crystal, space group, case, functional, remark, result
Ti2RuB2, P4/mbm, "neutral ruthenium antisite on the titanium site (RuTi), 30-atom supercell, referenced to the pure elements", SevenNet-l3i5 (machine-learned potential), -, E_f 1.36 eV
Hf3ZrS7Se, P3m1, "Te substituting for S (site 1 of 7), 1 in 28", DFT-LDA, -, theoretical maximum bandgap in the neighbourhood of the Fermi energy 0.381 eV; theoretical energy separation between the highest filled and lowest empty states 0.381 eV
RhCo2Ni2Al5, P4/mmm, "(110) facet, film thickness 8.1 Å", mBEEF, doubtful: it includes the strain energy of another functional's geometry, surface energy 2.05 J m-2
Bi3PS3, P21/m, "(010) facet, film thickness 10.2 Å", r2SCAN meta-GGA, -, electron affinity (EA) 4.57 eV
Ru3CuAl2, P-3m1, -, TM, -, DOS within ~0.2 eV of EF 1.073 states/eV per atom
BaSnS3, C2/m, -, HSE12+SOC, -, median optical transition energy E_med 7.327 eV
H4Mn2P2SO9, P1, mid pair, r2SCAN meta-GGA, not the ground state, net spin magnetisation per cell 16 μB; maximum spin magnetic moment on a single atom 3.729 μB
HfTaSi, -, "thin (001)-oriented layer, about 7 Å thick, orientation given in the ordered crystal's axes, with niobium in place of the outermost hafnium", DFT (PBEsol), -, nearest-neighbor distance averaged over all atoms 2.692 angstrom; thickness between the outermost atoms 4.466 angstrom; nearest-neighbor distance between a substituted site and the rest of the film 2.695 angstrom
Sr2ZnO3, Immm, "neutral missing zinc atom (VZn), 30 atoms per supercell", r²SCAN0, -, theoretical energy separation between the highest filled and lowest empty states 1.999 eV; net spin magnetisation per cell 2 μB; maximum spin magnetic moment on a single atom 0.371 μB
Ag2GaBSe4, I-4, "Hg substituting for Ga, 1 in 4", r2SCAN meta-GGA, -, energy of substitution 1.89 eV
Ra4TeSH4, Cmmm, -, PET-MAD-S 1.6 (machine-learned potential), -, V/N 28.2 Å^3/atom
Y3AlN4, Pm-3m, -, HSE06 hybrid DFT, -, hole effective mass mh* harmonically averaged over directions 0.257 m₀